DFT results

Crystal; Symmetry; Case; Theory; Remark; Result
OSG (SiCOH) with two methyl groups per three Si atoms (modeled as Si27C18O45H54); -; reaction Si-CH3 + HCl → Si-Cl + CH4 of one molecule with one Si-CH3 bond, a single typical 1.85 Å bond between the attacked Si (bound to 3 O, 1 C) and the leaving C (bound to 3 H, 1 Si, angles to the bond 108°, 112°, 113°); r²SCAN on r²SCAN+rVV10 geometries; "the same calculation in r2SCAN+rVV10 missed its lab check on reaction energies; the glass is a bond-switching model"; reaction energy E_rxn (w.r.t. the isolated molecule and bare glass, by-product outgassed, negative if downhill) -1.09 eV
HF2⁻-induced cleavage in water of the Ge–Si bond in a Ge(OSiH3)(SiH3)2-SiH3 cluster representing SiGe below its native oxide layer; -; 3 additional explicit water molecules, 1 M etchant, associative mechanism; PBE0-D3(BJ)/SMD//B3LYP-D4; "this method missed its lab check; the change with temperature is unreliable; ωB97M-V's barriers for Ge and SiGe are far above those from measured etch rates"; log10 of the per-bond transition state theory rate in s⁻¹ at 80 °C in 1 M etchant -11.5
oxygen-deficient Al-doped rutile TiO2 (2 Ti-site Al and 1 O vacancy in 8 f.u.); -; lowest arrangement found, (100) film at 0% biaxial strain, space group Cm, the ideal rutile cell's axes; PBEsol on r²SCAN+rVV10 geometries; this method missed its lab check; "clamped-ion permittivity ε∞,a 5.57; high-frequency dielectric constant along b 5.58; high-frequency relative permittivity parallel to the c axis 6.51"
hexagonal aluminium nitride; No. 186; wurtzite, (0001)[2-1-10] shear, all other stress components relaxed; r2SCAN; -; "strain along the plane normal under 1.4% shear 0.0 %; strain along the plane normal under 3.5% shear 0.1 %; strain along the plane normal under 7% shear 0.3 %; strain along the plane normal under 10.5% shear 0.6 %; strain along the plane normal under 14% shear 0.9 %; strain along the plane normal under 17.5% shear 1.3 %"
LiNbO3-type lithium metatantalate; -; point defect As_O, growth conditions chosen to minimise the dopant's formation energy, chemical potentials of 0 eV (As) and -3.86 eV (O) referenced to the elements; r²SCAN with HSE06 band edges; not checked against measurements; "E_form at the VBM (q = +3) -6.96 eV; E_form at the VBM (q = +2) -2.62 eV; E_form at the VBM (q = +1) 0.71 eV; E_form at the VBM (q = 0) 4.67 eV; E_form at the VBM (q = -1) 8.59 eV"
the gas-phase ion-pair formation e⁻ + CCl2 → CCl⁺ + Cl⁻ + e⁻; -; -; PBE0-D3(BJ)//ωB97X-D3(BJ); not checked against measurements; Eth (thermochemical, 0 K) 8.91 eV
hexagonal PdMgY; No. 189; relaxed using the r2SCAN functional; r²SCAN + spin-orbit coupling; -; average Fermi velocity 3.78 ×10⁵ m/s
gaseous CoCl2(SMe2); -; name: dichloro(dimethyl sulfide)cobalt; binary-encounter-Bethe (BEB) theory on Hartree-Fock orbitals with an ωB97M-V threshold; "not checked against measurements; Hartree-Fock's electronic state may differ from DFT's"; "electron-impact ionization rate constant (Maxwellian EEDF, Te = 2 eV) 3.5e-16 m³/s; electron-impact ionization rate constant (Maxwellian EEDF, Te = 3 eV) 3.2e-15 m³/s; electron-impact ionization rate constant (Maxwellian EEDF, Te = 5 eV) 2.2e-14 m³/s; electron-impact ionization rate constant (Maxwellian EEDF, Te = 10 eV) 1.2e-13 m³/s"
non-crystalline In2O3; -; O atom (bonded to 4 In at 2.11 to 2.22 Å), pristine structure from quench run 1; r2SCAN; "such values missed their lab check; a learned potential made the glass"; "¹⁷O NMR quadrupolar coupling parameter C_Q 1.99 MHz; electric field gradient asymmetry parameter 0.45"
amorphous hydrogenated silicon carbonitride (a-SiCN:H) containing 39 at.% hydrogen (Si36N22C28H54 model); -; one NH3 molecule, TS at the bottleneck of a single cell, center 1.84 Å from the nearest atom of the guest-free glass, closest contact d(H···H) = 1.97 Å; r²SCAN+rVV10; the glass is a bond-switching model; "highest harmonic frequency from the guest-only partial Hessian 3590 cm^-1; harmonic wavenumber ν̃ of the 2nd highest guest mode in a rigid glass matrix 3550 cm^-1; 3rd largest harmonic wavenumber of the guest species with the host immobilized 3440 cm^-1; harmonic wavenumber ν̃ of the 4th highest guest mode in a rigid glass matrix 1630 cm^-1; harmonic wavenumber ν̃ of the 5th highest guest mode in a rigid glass matrix 1630 cm^-1; harmonic wavenumber ν̃ of the 6th highest guest mode in a rigid glass matrix 1070 cm^-1"
addition reaction OsO4 + H2 → OsO2(OH)2 in the gas phase; -; -; ωB97X-D3(BJ); -; "q(Os) (Hirshfeld, reactant 1) 0.97 e; second-reactant H-H bond length for the bond that reacts 0.76 angstrom; Mayer bond order of the reacting H–H bond in the second reactant 1.00"
orthorhombic Ru2Si; No. 62; point defect Ru_i; r2SCAN; "this method missed its lab check on diffusion in compounds; its lowest form is Ru on Si's site plus Si interstitial; a lower path may exist"; "activation energy for migration along [100] 1.23 eV; sum of defect formation energy and migration barrier along a, stoichiometric crystal at 300 °C 4.78 eV; migration energy along a, referenced to the lowest-energy metastable state on the migration path 0.63 eV; activated-state energy for defect transport in the a direction, measured from the unreconstructed structure 0.63 eV"
PH3 adsorbed on bare Ni(111); -; coverage 1.20 per nm², reacted: split into PH (on Ni) and 2 × H (on Ni), 2 P-H bonds opened; vdW-DF2; "the same calculation in r2SCAN+rVV10 missed its lab check; other products may be lower"; reactive adsorption energy relative to the gas-phase molecule (negative = exothermic) -1.32 eV
cubic LuAl3; No. 221; stoichiometric compound; PBEsol + transition-state theory with r²SCAN vibrations; "the same calculation in r2SCAN missed its lab check on diffusion in compounds; a lower path may exist"; "Arrhenius activation energy of the mass-transport diffusion coefficient of complete formula units (not a tracer coefficient) at 300 °C 4.32 eV; log10 of the mass-transport (not tracer) diffusion coefficient of whole formula units in cm²/s at 100 °C -54.7; log10 of the mass-transport (not tracer) diffusion coefficient of whole formula units in cm²/s at 300 °C -34.4; log10 of the mass-transport (not tracer) diffusion coefficient of whole formula units in cm²/s at 400 °C -28.7"
amorphous InGaZnO_x (In/Ga/Zn molar ratio 1/1/2); -; "O atom (bonded to 2 In and 2 Zn; 3.24 Å from the defect) at interstitial H (charge +1; as a hydroxyl; nearest metals Zn at 2.3 Å, Zn at 2.5 Å, Ga at 2.5 Å, In at 2.9 Å and Ga at 3.0 Å)"; HSE06 on r²SCAN geometries; "such values missed their lab check; a learned potential made the glass; the sign means little, as η is near 1"; ¹⁷O NMR quadrupolar coupling parameter C_Q -1.84 MHz
β-Si3N4; P63/m; Mg on Si's site next to O on N's site, charge +1, spin 1, on the N site with 3 Si at a mean 1.74 Å, about C1 symmetry, nucleus: O with 2 Si at 1.68 to 1.71 Å and 1 Mg at 1.94 Å, part of the defect, 3.24 Å from the atom with the most spin; r²SCAN on HSE06 geometries; in a test radical the isotropic part was over 25% off the all-electron value; "¹⁷O hyperfine coupling (Axx + Ayy + Azz)/3 0.59 MHz; axial component of the ¹⁷O hyperfine tensor, (A∥ − A_iso)/2 -0.17 MHz"
niobium tin carbide MAX phase; No. 194; -; HSE06; not checked against measurements; "total Fermi surface area, summed over both spins 25.9 Å⁻²; average Fermi velocity 8.12 ×10⁵ m/s; g(EF), electronic density of states per atom at the Fermi level 0.341 states/(eV atom)"
loss of one H atom from adsorbed PH3 to the Al/Co-terminated CoAl(110) surface, leaving PH2* and H*; -; -; RPBE//rev-vdW-DF2; the saddle is mainly another motion than the bond's breaking; "reaction barrier measured from the adsorbed reactant 0.11 eV; apparent activation barrier, referenced to the gas-phase reactant -1.05 eV"
rutile germanium(IV) oxide; -; point defect P_i; r²SCAN with HSE06 band edges + a hydrogenic model with r²SCAN's band mass; "a lower state may be missing; an unsure finite-size correction; the host's gap may be too narrow"; "(2+/3+) CTL above the VBM 3.56 eV; (2+/3+) CTL below the CBM 0.20 eV"
(101) face of alpha-cristobalite SiO2 carrying 4.9 hydroxyls per square nanometre as single silanols; -; "O atom (in Cl3HHfLaO2; bonded to H and La; accepting an H bond from O) of the adsorbed product of the step La-O-H* + HfCl4 → La-O-HfCl3* + HCl (earlier: LaCp3 binds at O-H and loses Cp as CpH, then H2O replaces the grafted group's Cp with OH, releasing CpH (twice)), coverage 0.61 × 10¹⁴ cm⁻²"; PBEsol ΔSCF on r²SCAN+rVV10 geometries; "its lab check passed, but had no case like this; the product may have lower forms"; "EB(O 1s) (adsorbate-free surface E_vac = 0, calibrated to one experimental line) 536.48 eV; O 1s binding energy shift relative to the substrate peak -1.47 eV"
Al(CH3)3F(a) → Al(CH3)3(a) + F(a) on the Al-terminated (100) face of RuAl; -; -; optB88-vdW//rev-vdW-DF2; the same calculation in rev-vdW-DF2 missed its lab check; reaction barrier measured from the adsorbed reactant 0.41 eV
hydroxylated (0001) surface of α-Al2O3 at a bridging OH coverage of 15.3 nm⁻²; -; "band of the bend of OH bonded to two Al (the 2nd highest in wavenumber of 3 such; 2 modes per cell) at the reacting site before the step O-H* + MoCl5 → O-MoCl4* + HCl, cell area 1.4 nm²"; PBEsol; "such values missed their lab check in r2SCAN+rVV10; less sure, as it couples to atoms that were held"; ω_harm (intensity-weighted mean) 777 cm^-1
the gas-phase ion-pair formation e⁻ + HNCO → HNC⁺ + O⁻ + e⁻; -; parent molecule: isocyanic acid; B2GP-PLYP-D3(BJ)//ωB97X-D3(BJ); not checked against measurements; Eth (thermochemical, 0 K) 16.44 eV
an adlayer of NO on Al-terminated Al3Ti(110); -; 1.4 nm² cell; optB88-vdW//rev-vdW-DF2; not checked against measurements; average E_ads at 0.7 adsorbates/nm², negative for exothermic adsorption -3.19 eV